Crystal	Space group	Case	Functional	G0W0 electron lifetime at 2 eV [fs]	G₀W₀ IMFP for 2 eV electrons [nm]	Inelastic lifetime τ of 2 eV holes in the G0W0 approximation [fs]	G0W0 hole inelastic mean free path at 2 eV [nm]	G₀W₀ IMFP for 5 eV electrons [nm]
HgTiS2	P63/mmc	start: r²SCAN	G₀W₀@r2SCAN	2.6	0.5	6.1	2.9	1.5